Relaxed structures from a DFT study of Zn at the coincidence interface of Ru(0001) with N-terminated WC-type TaN(0001)

They can include metastable forms and reference structures, such as a clean host or a free molecule. Learned potentials proposed many of the starting structures, and made any amorphous part.

A periodic cell (N52Ru95Ta39Zn), relaxed in r2SCAN with the first 42 atoms held:
187
Lattice="10.8172 0 0 -5.4086 9.368 0 -5.4086 3.1227 22.3276" pbc="T T T"
Ta 5.382 3.135 19.034
Ta -2.513 3.827 19.01
Ta 0.411 4.533 19.034
Ta 3.305 5.283 19.022
Ta -4.585 6.02 19.01
Ta -1.65 6.718 19.01
Ta 1.244 7.453 19.029
Ta -6.669 8.159 19.029
Ta -3.723 8.896 19.034
Ta -0.824 9.621 19.022
Ta -8.732 10.321 19.029
Ta -5.82 11.028 19.022
Ta -2.916 11.767 19.061
N -2.916 5.522 20.111
N -0.888 3.342 20.158
N -5.817 4.856 20.158
N -0.02 6.228 20.165
N -4.975 7.676 20.165
N -2.042 8.367 20.158
N -9.161 12.029 20.165
N 2.049 4.13 20.273
N 2.893 6.957 20.268
N 0.831 9.142 20.268
N -7.063 9.834 20.268
N -4.194 10.517 20.273
N -1.194 11.285 20.273
Ru 2.553 5.537 21.945
Ru -0.228 10.146 21.945
Ru -5.663 10.25 21.945
Ru 3.923 3.107 22.012
Ru 1.165 3.283 22.012
Ru -6.988 7.843 22.005
Ru 1.131 7.888 22.005
Ru -8.298 10.202 22.005
Ru -3.017 10.175 22.012
Ru -4.207 3.129 22.051
Ru -1.509 3.239 22.06
Ru -5.596 5.445 22.06
Ru -2.916 5.522 22.095
Ru -0.198 5.599 22.051
Ru -4.342 7.836 22.051
Ru -1.642 7.881 22.06
Ru -2.914 5.528 1.735
Ru 3.836 7.858 1.749
Ru -0.216 0.835 1.789
Ru 2.491 0.843 1.802
Ru 5.212 0.841 1.792
Ru 7.918 0.838 1.753
Ru -1.557 3.188 1.752
Ru 1.147 3.191 1.8
Ru 3.853 3.179 1.8
Ru 6.575 3.176 1.757
Ru 2.495 5.54 1.788
Ru 5.201 5.523 1.764
Ru -0.211 5.554 1.76
Ru -4.283 7.853 1.759
Ru -1.565 7.871 1.756
Ru 1.145 7.883 1.755
Ru -0.196 2.407 3.899
Ru 2.5 2.41 3.928
Ru 5.204 2.413 3.919
Ru 7.918 2.406 3.885
Ru 3.848 4.748 3.908
Ru 6.556 4.749 3.873
Ru -1.551 4.755 3.865
Ru 1.147 4.752 3.902
Ru -2.914 7.096 3.882
Ru -0.204 7.106 3.888
Ru 2.495 7.095 3.921
Ru 5.195 7.088 3.893
Ru -4.259 9.436 3.905
Ru -1.557 9.445 3.907
Ru 1.153 9.444 3.91
Ru 3.856 9.428 3.903
Ru 7.916 0.853 6.045
Ru -1.55 3.204 6.037
Ru 6.565 3.196 6.041
Ru -2.9 5.54 6.02
Ru -0.203 5.552 6.038
Ru -4.258 7.88 6.04
Ru -1.556 7.881 6.049
Ru 3.853 7.885 6.046
Ru -0.206 0.854 6.056
Ru 2.502 0.852 6.066
Ru 5.215 0.862 6.07
Ru 1.15 3.207 6.062
Ru 3.865 3.195 6.067
Ru 5.211 5.542 6.066
Ru 2.503 5.552 6.061
Ru 1.157 7.888 6.057
Ru -1.539 4.77 8.135
Ru 6.567 4.761 8.141
Ru -0.196 2.417 8.179
Ru 2.511 2.429 8.194
Ru 5.215 2.427 8.214
Ru 7.922 2.419 8.15
Ru 1.161 4.783 8.178
Ru 3.854 4.777 8.166
Ru -2.913 7.101 8.153
Ru -0.189 7.118 8.158
Ru 2.518 7.109 8.206
Ru 5.195 7.108 8.173
Ru 3.864 9.447 8.184
Ru -4.263 9.46 8.181
Ru -1.538 9.453 8.188
Ru 1.159 9.456 8.194
Ru 6.678 3.119 10.236
Ru -1.477 3.263 10.22
Ru 1.209 3.293 10.22
Ru -2.869 5.544 10.198
Ru -0.19 5.64 10.207
Ru -4.282 7.889 10.245
Ru -1.638 7.916 10.221
Ru -2.969 10.242 10.207
Ru 3.855 3.108 10.283
Zn 5.245 5.49 10.288
Ru 1.107 7.924 10.274
Ru 3.852 7.897 10.329
Ru -0.233 10.222 10.338
Ru -5.574 10.284 10.341
Ru 2.574 10.267 10.25
Ru 2.51 5.536 10.354
N 4.188 1.924 12.02
N 2.043 4.098 12.017
N 2.902 6.92 11.98
N 0.802 9.117 11.995
N -7.074 9.816 11.968
N -4.189 10.529 12.018
N 7.009 2.652 12.127
N -0.891 3.337 12.127
N 4.998 4.819 12.121
N -0.022 6.171 12.123
N -4.981 7.642 12.093
N -2.061 8.343 12.123
N -2.944 5.516 12.162
Ta 2.487 2.384 13.224
Ta 1.243 7.434 13.233
Ta -6.676 8.145 13.242
Ta -3.752 8.881 13.24
Ta -0.838 9.599 13.249
Ta 2.07 10.298 13.235
Ta -5.834 11.009 13.249
Ta 5.374 3.115 13.284
Ta -2.526 3.813 13.255
Ta 0.406 4.516 13.267
Ta 3.311 5.26 13.252
Ta -4.603 5.99 13.284
Ta -1.656 6.697 13.262
N -3.761 2.622 14.745
N -0.843 3.329 14.746
N 2.066 4.056 14.73
N -0.001 6.226 14.741
N 2.896 6.951 14.712
N -5.009 7.681 14.736
N -2.078 8.402 14.74
N 0.828 9.116 14.712
N -7.082 9.826 14.71
N -4.165 10.549 14.723
N -1.266 11.279 14.732
N 4.967 4.795 14.756
N -2.919 5.508 14.76
Ta 2.486 2.388 16.143
Ta 5.393 3.111 16.149
Ta -2.506 3.825 16.139
Ta 0.408 4.544 16.143
Ta 3.313 5.271 16.141
Ta -4.589 5.998 16.142
Ta -1.667 6.715 16.138
Ta 1.24 7.435 16.134
Ta -6.668 8.155 16.135
Ta -3.749 8.879 16.138
Ta -0.839 9.601 16.137
Ta 2.072 10.316 16.134
Ta -5.831 11.031 16.138
N -3.753 2.627 17.54
N -0.836 3.334 17.536
N 4.967 4.802 17.539
N -2.918 5.516 17.522
N 0 6.237 17.539
N -5.003 7.684 17.538
N -2.074 8.41 17.534
N 2.067 4.064 17.561
N 2.895 6.959 17.556
N 0.831 9.127 17.555
N -7.076 9.831 17.555
N -4.156 10.558 17.559
N -1.262 11.29 17.562

A periodic cell (N52Ru95Ta39Zn), relaxed in r2SCAN with the first 42 atoms held:
187
Lattice="10.8172 0 0 -5.4086 9.368 0 -5.4086 3.1227 22.3276" pbc="T T T"
Ta 5.382 3.135 19.034
Ta -2.513 3.827 19.01
Ta 0.411 4.533 19.034
Ta 3.305 5.283 19.022
Ta -4.585 6.02 19.01
Ta -1.65 6.718 19.01
Ta 1.244 7.453 19.029
Ta -6.669 8.159 19.029
Ta -3.723 8.896 19.034
Ta -0.824 9.621 19.022
Ta -8.732 10.321 19.029
Ta -5.82 11.028 19.022
Ta -2.916 11.767 19.061
N -2.916 5.522 20.111
N -0.888 3.342 20.158
N -5.817 4.856 20.158
N -0.02 6.228 20.165
N -4.975 7.676 20.165
N -2.042 8.367 20.158
N -9.161 12.029 20.165
N 2.049 4.13 20.273
N 2.893 6.957 20.268
N 0.831 9.142 20.268
N -7.063 9.834 20.268
N -4.194 10.517 20.273
N -1.194 11.285 20.273
Ru 2.553 5.537 21.945
Ru -0.228 10.146 21.945
Ru -5.663 10.25 21.945
Ru 3.923 3.107 22.012
Ru 1.165 3.283 22.012
Ru -6.988 7.843 22.005
Ru 1.131 7.888 22.005
Ru -8.298 10.202 22.005
Ru -3.017 10.175 22.012
Ru -4.207 3.129 22.051
Ru -1.509 3.239 22.06
Ru -5.596 5.445 22.06
Ru -2.916 5.522 22.095
Ru -0.198 5.599 22.051
Ru -4.342 7.836 22.051
Ru -1.642 7.881 22.06
Ru -2.916 5.524 1.736
Ru -0.223 0.834 1.791
Ru 2.487 0.84 1.798
Ru 5.208 0.838 1.788
Ru 7.919 0.833 1.754
Ru -1.56 3.186 1.759
Ru 1.146 3.191 1.799
Ru 3.849 3.177 1.801
Ru 6.572 3.174 1.758
Ru 2.49 5.535 1.787
Ru 5.198 5.519 1.752
Ru -0.214 5.551 1.76
Ru -4.289 7.853 1.766
Ru -1.567 7.87 1.754
Ru 1.14 7.882 1.76
Ru 3.834 7.86 1.756
Ru -0.202 2.407 3.897
Ru 2.494 2.406 3.932
Ru 5.198 2.406 3.908
Ru 7.91 2.402 3.883
Ru -1.559 4.748 3.867
Ru 1.141 4.747 3.905
Ru 3.839 4.74 3.908
Ru 6.549 4.741 3.868
Ru -2.921 7.094 3.868
Ru -0.209 7.102 3.883
Ru 2.485 7.089 3.905
Ru 5.189 7.078 3.879
Ru -4.264 9.431 3.901
Ru -1.565 9.44 3.905
Ru 1.144 9.438 3.905
Ru 3.849 9.423 3.927
Ru -0.218 0.845 6.019
Ru 7.909 0.844 6.017
Ru -1.562 3.195 6.045
Ru 6.56 3.19 6.047
Ru -2.917 5.532 6.015
Ru -0.214 5.541 6.036
Ru 5.201 5.531 6.043
Ru -4.275 7.871 6.046
Ru -1.567 7.875 6.035
Ru 3.834 7.873 6.017
Ru 1.138 3.2 6.067
Ru 3.854 3.19 6.069
Ru 2.49 5.543 6.064
Ru 1.144 7.88 6.057
Ru -2.922 10.209 6.066
Ru -0.206 10.214 6.064
Ru -1.564 4.764 8.138
Ru 6.552 4.754 8.144
Ru -2.922 7.094 8.14
Ru -0.214 2.413 8.181
Ru 2.492 2.416 8.193
Ru 5.206 2.402 8.195
Ru 7.91 2.412 8.168
Ru 1.147 4.768 8.194
Ru 3.841 4.76 8.193
Ru -0.209 7.105 8.156
Ru 2.482 7.099 8.209
Ru 5.19 7.098 8.166
Ru -4.284 9.433 8.186
Ru -1.56 9.443 8.188
Ru 1.139 9.436 8.206
Zn 3.845 9.434 8.232
Ru 3.876 3.121 10.232
Ru 6.626 3.159 10.222
Ru -1.486 3.261 10.216
Ru 1.181 3.258 10.226
Ru 5.213 5.441 10.232
Ru -2.915 5.537 10.19
Ru -0.219 5.627 10.221
Ru -4.336 7.833 10.22
Ru -1.656 7.914 10.223
Ru -2.988 10.227 10.208
Ru 2.519 5.492 10.318
Ru 1.08 7.903 10.272
Ru -0.276 10.213 10.331
Ru 3.846 7.802 10.376
Ru -5.581 10.298 10.426
Ru 2.522 10.267 10.364
N 4.192 1.915 12.02
N 2.061 4.09 12.019
N 2.941 6.936 12.009
N 0.836 9.12 11.987
N -7.053 9.825 11.96
N -4.202 10.523 12.017
N 7.034 2.666 12.113
N -0.883 3.341 12.128
N 5.005 4.841 12.124
N -0.008 6.181 12.119
N -4.963 7.687 12.114
N -2.047 8.353 12.128
N -2.916 5.517 12.163
Ta 2.494 2.388 13.219
Ta 1.253 7.44 13.235
Ta -0.822 9.607 13.25
Ta 2.086 10.308 13.242
Ta 5.384 3.115 13.261
Ta -2.51 3.816 13.26
Ta 0.422 4.525 13.265
Ta 3.312 5.272 13.258
Ta -4.583 6.014 13.264
Ta -1.645 6.706 13.266
Ta -6.664 8.154 13.26
Ta -3.732 8.889 13.259
Ta -5.824 11.026 13.266
N -3.752 2.626 14.739
N -0.836 3.335 14.748
N 2.073 4.062 14.73
N 4.975 4.802 14.746
N 0.006 6.233 14.741
N 2.904 6.957 14.72
N -4.995 7.685 14.742
N -2.067 8.406 14.744
N 0.837 9.122 14.712
N -7.077 9.833 14.717
N -4.154 10.558 14.729
N -1.255 11.285 14.726
N -2.914 5.516 14.756
Ta 2.493 2.393 16.142
Ta 5.399 3.117 16.142
Ta -2.501 3.83 16.139
Ta 0.414 4.548 16.144
Ta 3.319 5.275 16.141
Ta -4.583 6.001 16.14
Ta -1.661 6.719 16.139
Ta 1.246 7.439 16.136
Ta -6.662 8.159 16.142
Ta -3.741 8.884 16.143
Ta -0.831 9.605 16.138
Ta 2.078 10.32 16.138
Ta -5.824 11.036 16.143
N -3.751 2.631 17.539
N -0.833 3.338 17.537
N 4.971 4.804 17.536
N -2.916 5.518 17.521
N 0.003 6.239 17.539
N -4.998 7.686 17.539
N -2.068 8.413 17.536
N 2.071 4.066 17.561
N 2.898 6.96 17.557
N 0.834 9.129 17.556
N -7.072 9.833 17.558
N -4.151 10.562 17.561
N -1.257 11.293 17.56

A slab (N52Ru95Ta39Zn), relaxed in r2SCAN with the first 42 atoms held:
187
Lattice="10.8172 0 0 -5.4086 9.368 0 0 0 33.39" pbc="T T F"
Ta 4.583 0.255 13.347
Ta -0.413 1.661 13.347
Ta 8.302 3.828 13.335
Ta 3.303 5.285 13.347
Ta 6.23 6.021 13.335
Ta -1.652 6.719 13.335
Ta 7.492 0.954 13.354
Ta 2.491 2.4 13.387
Ta 5.381 3.136 13.359
Ta 0.409 4.535 13.359
Ta 1.243 7.454 13.354
Ta 4.147 8.16 13.354
Ta -3.725 8.898 13.359
N -2.918 5.523 14.436
N 7.064 2.662 14.49
N -0.89 3.343 14.483
N 4.998 4.857 14.483
N -0.022 6.229 14.49
N 5.84 7.677 14.49
N -2.044 8.369 14.483
N 9.161 0.468 14.593
N 1.214 1.15 14.598
N 4.213 1.919 14.598
N 2.047 4.132 14.598
N 2.891 6.958 14.593
N 0.83 9.143 14.593
Ru 2.39 0.808 16.337
Ru 5.179 0.779 16.27
Ru 7.926 0.835 16.33
Ru -0.256 0.883 16.27
Ru 3.921 3.108 16.337
Ru 1.163 3.284 16.337
Ru 2.551 5.538 16.27
Ru 3.827 7.844 16.33
Ru 1.129 7.889 16.33
Ru 6.608 3.131 16.376
Ru -1.511 3.24 16.385
Ru 5.219 5.446 16.385
Ru -2.918 5.523 16.42
Ru -0.2 5.601 16.376
Ru -4.344 7.837 16.376
Ru -1.644 7.882 16.385
N 9.145 0.488 6.51
N 1.241 1.208 6.515
N 4.154 1.928 6.515
N 7.065 2.648 6.507
N -0.841 3.37 6.507
N 2.074 4.09 6.515
N 4.987 4.812 6.507
N -2.919 5.531 6.499
N -0.006 6.25 6.507
N 2.907 6.973 6.51
N 5.818 7.695 6.507
N -2.086 8.412 6.507
N 0.825 9.133 6.51
Ta 4.567 0.24 7.512
Ta 7.479 0.962 7.509
Ta -0.422 1.685 7.512
Ta 2.49 2.402 7.522
Ta 5.399 3.123 7.512
Ta 8.312 3.844 7.501
Ta 0.411 4.561 7.512
Ta 3.324 5.283 7.512
Ta 6.235 6.008 7.501
Ta -1.67 6.725 7.501
Ta 1.243 7.444 7.509
Ta 4.155 8.17 7.509
Ta -3.749 8.891 7.512
N 9.148 0.476 9.092
N 1.248 1.2 9.099
N 4.152 1.922 9.1
N 7.064 2.636 9.089
N -0.834 3.356 9.09
N 2.074 4.076 9.1
N 4.982 4.8 9.09
N -2.918 5.522 9.081
N 0 6.241 9.089
N 2.905 6.964 9.092
N 5.819 7.689 9.089
N -2.083 8.41 9.09
N 0.829 9.126 9.092
Ta 4.573 0.242 10.469
Ta 7.484 0.959 10.468
Ta -0.419 1.676 10.469
Ta 2.491 2.4 10.486
Ta 5.4 3.123 10.469
Ta 8.315 3.838 10.456
Ta 0.411 4.558 10.469
Ta 3.319 5.282 10.469
Ta 6.233 6.005 10.456
Ta -1.667 6.724 10.456
Ta 1.243 7.445 10.468
Ta 4.155 8.164 10.468
Ta -3.746 8.887 10.469
N -2.918 5.523 11.846
N 9.152 0.469 11.89
N 1.253 1.197 11.896
N 4.152 1.93 11.896
N 7.067 2.638 11.869
N -0.836 3.344 11.866
N 2.068 4.074 11.896
N 4.972 4.81 11.866
N -0.003 6.244 11.869
N 2.897 6.965 11.89
N 5.817 7.686 11.869
N -2.072 8.415 11.866
N 0.832 9.134 11.89
Ru 1.137 1.634 18.4
Ru 3.829 1.61 18.4
Ru 6.528 1.604 18.41
Ru 9.247 1.62 18.405
Ru -0.202 3.96 18.437
Ru 2.503 3.955 18.417
Ru 5.185 3.954 18.438
Ru 1.161 6.295 18.41
Ru 3.847 6.305 18.404
Ru -0.214 8.642 18.406
Ru 2.49 8.646 18.389
Ru -2.921 8.661 18.442
Ru 5.19 8.67 18.41
Ru 7.892 3.962 18.452
Ru -1.56 6.298 18.453
Ru 6.548 6.309 18.453
Ru -0.216 0.848 20.54
Ru 5.187 0.83 20.54
Ru 7.896 0.84 20.529
Ru 2.5 5.519 20.54
Ru 1.137 7.862 20.528
Ru 3.846 7.867 20.529
Ru 2.481 0.843 20.578
Ru -1.568 3.187 20.556
Ru 1.145 3.185 20.563
Ru 3.843 3.172 20.563
Ru 6.551 3.176 20.557
Ru -2.919 5.523 20.573
Ru -0.21 5.528 20.571
Ru 5.2 5.519 20.57
Ru -4.277 7.865 20.559
Ru -1.571 7.861 20.559
Ru 1.134 1.62 22.709
Ru 3.844 1.621 22.708
Ru 6.544 1.618 22.707
Ru 9.251 1.618 22.703
Ru -0.214 3.96 22.703
Ru 2.489 3.963 22.716
Ru 5.193 3.961 22.703
Ru 7.897 3.96 22.705
Ru -1.562 6.303 22.715
Ru 1.141 6.308 22.703
Ru 3.837 6.307 22.699
Ru 6.541 6.305 22.713
Ru -0.211 8.648 22.699
Ru 2.489 8.644 22.693
Ru 5.189 8.647 22.702
Ru -2.92 8.651 22.71
Ru -0.222 0.834 24.836
Ru 2.487 0.845 24.846
Ru 5.195 0.834 24.836
Ru 7.896 0.838 24.826
Ru -1.575 3.18 24.838
Ru 1.154 3.189 24.817
Ru 3.822 3.19 24.816
Ru 6.55 3.18 24.838
Ru -2.922 5.526 24.839
Ru -0.211 5.521 24.845
Ru 2.487 5.506 24.81
Ru 5.187 5.52 24.842
Ru -4.272 7.865 24.836
Ru -1.57 7.865 24.835
Ru 1.133 7.872 24.835
Ru 3.841 7.871 24.835
Ru 1.111 1.597 26.885
Ru 3.862 1.597 26.885
Ru 6.547 1.618 26.878
Ru 9.246 1.618 26.881
Ru -0.246 3.953 26.881
Ru 5.225 3.951 26.881
Ru 7.897 3.964 26.875
Ru -1.568 6.305 26.883
Ru 1.13 6.34 26.882
Ru 3.846 6.339 26.881
Ru 6.541 6.303 26.885
Ru -2.923 8.649 26.886
Ru -0.218 8.646 26.878
Ru 2.488 8.648 26.877
Ru 5.195 8.645 26.877
Zn 2.488 3.964 27.122

A slab (N52Ru96Ta39Zn), relaxed in r2SCAN with the first 42 atoms held:
188
Lattice="10.8172 0 0 -5.4086 9.368 0 0 0 33.39" pbc="T T F"
Ta 4.583 0.255 13.347
Ta -0.413 1.661 13.347
Ta 8.302 3.828 13.335
Ta 3.303 5.285 13.347
Ta 6.23 6.021 13.335
Ta -1.652 6.719 13.335
Ta 7.492 0.954 13.354
Ta 2.491 2.4 13.387
Ta 5.381 3.136 13.359
Ta 0.409 4.535 13.359
Ta 1.243 7.454 13.354
Ta 4.147 8.16 13.354
Ta -3.725 8.898 13.359
N -2.918 5.523 14.436
N 7.064 2.662 14.49
N -0.89 3.343 14.483
N 4.998 4.857 14.483
N -0.022 6.229 14.49
N 5.84 7.677 14.49
N -2.044 8.369 14.483
N 9.161 0.468 14.593
N 1.214 1.15 14.598
N 4.213 1.919 14.598
N 2.047 4.132 14.598
N 2.891 6.958 14.593
N 0.83 9.143 14.593
Ru 2.39 0.808 16.337
Ru 5.179 0.779 16.27
Ru 7.926 0.835 16.33
Ru -0.256 0.883 16.27
Ru 3.921 3.108 16.337
Ru 1.163 3.284 16.337
Ru 2.551 5.538 16.27
Ru 3.827 7.844 16.33
Ru 1.129 7.889 16.33
Ru 6.608 3.131 16.376
Ru -1.511 3.24 16.385
Ru 5.219 5.446 16.385
Ru -2.918 5.523 16.42
Ru -0.2 5.601 16.376
Ru -4.344 7.837 16.376
Ru -1.644 7.882 16.385
N 9.145 0.488 6.51
N 1.241 1.208 6.515
N 4.154 1.928 6.515
N 7.064 2.648 6.507
N -0.841 3.37 6.507
N 2.074 4.09 6.515
N 4.987 4.812 6.507
N -2.919 5.531 6.499
N -0.006 6.25 6.507
N 2.907 6.973 6.511
N 5.818 7.695 6.507
N -2.087 8.412 6.507
N 0.825 9.133 6.511
Ta 4.567 0.24 7.512
Ta 7.479 0.962 7.509
Ta -0.422 1.685 7.512
Ta 2.49 2.402 7.523
Ta 5.399 3.124 7.512
Ta 8.312 3.844 7.501
Ta 0.411 4.561 7.512
Ta 3.324 5.283 7.512
Ta 6.235 6.008 7.501
Ta -1.67 6.725 7.501
Ta 1.243 7.444 7.509
Ta 4.155 8.17 7.509
Ta -3.749 8.891 7.512
N 9.148 0.476 9.092
N 1.248 1.2 9.1
N 4.152 1.922 9.1
N 7.063 2.636 9.089
N -0.833 3.356 9.09
N 2.074 4.076 9.1
N 4.981 4.8 9.09
N -2.918 5.522 9.081
N 0 6.241 9.089
N 2.905 6.964 9.092
N 5.819 7.689 9.089
N -2.083 8.41 9.09
N 0.828 9.126 9.092
Ta 4.573 0.242 10.469
Ta 7.484 0.959 10.468
Ta -0.419 1.676 10.469
Ta 2.491 2.4 10.486
Ta 5.4 3.123 10.469
Ta 8.315 3.838 10.456
Ta 0.411 4.558 10.469
Ta 3.319 5.282 10.469
Ta 6.233 6.005 10.456
Ta -1.667 6.724 10.456
Ta 1.242 7.445 10.468
Ta 4.155 8.164 10.467
Ta -3.746 8.887 10.469
N -2.918 5.523 11.846
N 9.152 0.469 11.89
N 1.253 1.196 11.896
N 4.152 1.93 11.896
N 7.067 2.638 11.869
N -0.836 3.344 11.866
N 2.068 4.074 11.896
N 4.972 4.809 11.866
N -0.003 6.244 11.869
N 2.897 6.965 11.89
N 5.817 7.686 11.869
N -2.072 8.415 11.866
N 0.832 9.134 11.89
Ru 1.137 1.635 18.403
Ru 3.83 1.612 18.404
Ru 6.528 1.604 18.411
Ru 9.248 1.621 18.407
Ru -0.2 3.958 18.439
Ru 2.504 3.955 18.403
Ru 5.185 3.952 18.439
Ru 1.161 6.293 18.412
Ru 3.845 6.307 18.405
Ru -0.213 8.643 18.406
Ru 2.491 8.646 18.39
Ru -2.921 8.659 18.439
Ru 5.19 8.671 18.41
Ru 7.893 3.96 18.452
Ru -1.561 6.299 18.452
Ru 6.549 6.31 18.451
Ru -0.216 0.848 20.54
Ru 5.189 0.832 20.543
Ru 7.896 0.839 20.53
Ru 2.5 5.519 20.54
Ru 1.138 7.862 20.531
Ru 3.845 7.866 20.527
Ru 2.483 0.842 20.564
Ru -1.566 3.185 20.557
Ru 1.146 3.185 20.566
Ru 3.844 3.171 20.564
Ru 6.55 3.174 20.557
Ru -2.917 5.522 20.571
Ru -0.211 5.528 20.558
Ru 5.199 5.519 20.558
Ru -4.276 7.865 20.558
Ru -1.57 7.861 20.556
Ru 1.137 1.62 22.711
Ru 3.843 1.619 22.715
Ru 6.547 1.616 22.712
Ru 9.249 1.616 22.706
Ru -0.213 3.961 22.705
Ru 2.489 3.963 22.711
Ru 5.192 3.962 22.704
Ru 7.899 3.96 22.709
Ru -1.564 6.303 22.709
Ru 1.14 6.307 22.71
Ru 3.839 6.306 22.7
Ru 6.545 6.306 22.707
Ru -2.92 8.649 22.704
Ru -0.21 8.648 22.709
Ru 2.49 8.646 22.7
Ru 5.192 8.648 22.704
Ru -0.215 0.841 24.835
Ru 2.486 0.841 24.841
Ru 5.192 0.84 24.831
Ru 7.9 0.838 24.832
Ru -1.564 3.181 24.838
Ru 1.136 3.181 24.842
Ru 3.837 3.181 24.841
Ru 6.544 3.186 24.834
Ru -2.921 5.523 24.845
Ru -0.214 5.52 24.839
Ru 2.488 5.521 24.835
Ru 5.191 5.523 24.841
Ru -4.274 7.866 24.843
Ru -1.574 7.864 24.832
Ru 1.137 7.865 24.831
Ru 3.845 7.861 24.829
Ru 1.138 1.622 26.887
Ru 3.841 1.62 26.892
Ru 9.249 1.618 26.888
Ru 6.545 1.669 26.894
Ru -0.213 3.963 26.884
Ru 2.487 3.96 26.887
Ru 5.191 3.959 26.882
Ru 7.899 3.959 26.881
Ru -1.564 6.305 26.881
Ru 1.138 6.308 26.888
Ru 3.839 6.304 26.883
Ru 6.544 6.304 26.883
Ru -2.921 8.65 26.883
Ru -0.261 8.621 26.894
Ru 2.534 8.62 26.891
Ru 5.191 8.647 26.883
Zn 6.55 0.053 28.882
